Computed values

The Hf(In) defect (site 2 of 2) in In3Te4 in R-3m (1 in 12) was studied in N12 (remark: doubtful: it includes the strain energy of another functional's geometry), where its energy of substitution equals -0.84 eV.

Pb substituting for Ta in Ba4Ta2O9 in P63/m (1 in 4) was studied in GGA-PBEsol, where its energy of substitution equals 9.72 eV.

Within DFT-LDA, the Na(Mo) defect in A15 Mo3Si in Pm-3n (1 in 24) (remark: doubtful: it includes the strain energy of another functional's geometry) is found to have an energy of substitution of 3.33 eV.

The Tl(In) defect (site 2 of 3) in AlGaIn2Sb4 in P-4m2 (1 in 8) was studied in GGA-PBEsol, where its energy of substitution equals 0.54 eV.

The Cl(S) defect (site 3 of 3) in a sheet of Pt2S3Se (1 in 18) was studied in r²SCAN, where its energy of substitution equals 0.76 eV.

Within r2SCAN+rVV10, Ge substituting for In (next to 1 N) in In3AlN2As2 in Cm (1 in 12) is found to have an energy of substitution of -0.12 eV.

The Sn(Ga) defect in AlGa2La4 in R-3m (1 in 8) was studied in BLYP (remark: doubtful: it includes the strain energy of another functional's geometry), where its energy of substitution equals -0.25 eV.

Within SevenNet-0 (machine-learned potential), the Te(Br) defect in Tl2O2ClBr in Pmm2 (1 in 4) (remark: doubtful: it includes the strain energy of another functional's geometry) is found to have an energy of substitution of 1.28 eV.

Within optB86b-vdW, a Rb dopant on a K site in cubic KYRuH<sub>6</sub> in F-43m (1 in 8) (remark: doubtful: it includes the strain energy of another functional's geometry) is found to have an energy of substitution of 0.86 eV.

The Li(Co) defect in CoTa2 in I4/mcm (1 in 8) was studied in PET-OMat-S (machine-learned potential), where its energy of substitution equals 2.39 eV.

The Fe(Zr) defect (8-fold site) in Mn5Si3-type Zr5Si3 (1 in 20) was studied in MACE-MPA-0 (machine-learned potential), where its energy of substitution equals 1.17 eV.

Within MACE-MPA-0 (machine-learned potential), the Sn(Ti) defect in D022 Al3Ti in I4/mmm (1 in 9) is found to have an energy of substitution of 3.17 eV.

Within DFT-LDA, the P(Se) defect in Zn5CdSeTe5 in P3m1 (1 in 4) (remark: doubtful: it includes the strain energy of another functional's geometry) is found to have an energy of substitution of 1.68 eV.

Within SOGGA, the S(As) defect (site 4 of 6) in Al4InBAs6 in P3m1 (1 in 24) (remark: doubtful: it includes the strain energy of another functional's geometry) is found to have an energy of substitution of -0.08 eV.

Within r²SCAN, the Pd(Ni) defect in L10 CuNi (1 in 16) is found to have an energy of substitution of -0.18 eV.

The Ca(Ba) defect (14-fold site) in Ag3Ba5 in P63/mcm (1 in 20) was studied in r²SCAN, where its energy of substitution equals -0.03 eV.

The Ta(Zr) defect (15-fold site) in Zr3MgN in Cmcm (1 in 18) was studied in GGA-PBEsol, where its energy of substitution equals 0.81 eV.

Within TM, the Lu(Pt) defect in CaF2-type Al2Pt (1 in 16) (remark: doubtful: it includes the strain energy of another functional's geometry) is found to have an energy of substitution of 2.42 eV.

The Sn(Sb) defect in NiAs-type CoSb (1 in 16) was studied in PET-MAD-S 1.6 (machine-learned potential), where its energy of substitution equals 0.30 eV.

The As(N) defect in cubic antiperovskite Cu3PdN (1 in 7) was studied in HSE, where its energy of substitution equals 0.28 eV.

Within r²SCAN, the Au(Sc) defect in zircon VScO4 (1 in 6) is found to have an energy of substitution of 11.76 eV.

The Sb(V) defect (4-fold site) in VSc2O5 in I-4 (1 in 5) was studied in HSE (remark: doubtful: it includes the strain energy of another functional's geometry), where its energy of substitution equals 4.57 eV.

P substituting for O (next to 2 Ir and 1 Mg) in MgIrO4 in Pnc2 (1 in 16) was studied in r2SCAN+rVV10 (remark: doubtful: it includes the strain energy of another functional's geometry), where its energy of substitution equals 1.48 eV.

Within HSE, W substituting for Sn in IrSn in P-3m1 (1 in 18) (remark: doubtful: it includes the strain energy of another functional's geometry) is found to have an energy of substitution of 1.34 eV.

The P(Ge) defect in PdGeS in Pca21 (1 in 8) was studied in GGA-PBEsol, where its energy of substitution equals 0.25 eV.

Pt substituting for Ni (next to 12 Ni) in CrNi3 in P4/mmm (1 in 27) was studied in DFT-LDA (remark: doubtful: it includes the strain energy of another functional's geometry), where its energy of substitution equals -0.16 eV.

Sb substituting for Po in TiPo in P63/mmc (1 in 18) was studied in SOGGA (remark: doubtful: it includes the strain energy of another functional's geometry), where its energy of substitution equals 0.19 eV.

The Ca(Sr) defect in Sr4SbAs in P4/mmm (1 in 16) was studied in r2SCAN+D3(BJ)+SOC (remark: doubtful: it includes the strain energy of another functional's geometry), where its energy of substitution equals 0.10 eV.

Within HSE, Bi substituting for Si in Ca2GeSiN4 in I-4 (1 in 4) (remark: doubtful: it includes the strain energy of another functional's geometry) is found to have an energy of substitution of 7.16 eV.

The Fe(Cr) defect in CrMo4Ta3 in P4/mmm (1 in 4) was studied in BEEF-vdW (remark: doubtful: it includes the strain energy of another functional's geometry), where its energy of substitution equals 0.34 eV.

The Ni(Pd) defect in Pd2Pt5Y in Pbam (1 in 8) was studied in r²SCAN, where its energy of substitution equals 0.26 eV.

The Na(Sr) defect in Al4SrO7 in C2/c (1 in 4) was studied in r2SCAN+D3(BJ) (remark: doubtful: it includes the strain energy of another functional's geometry), where its energy of substitution equals 5.55 eV.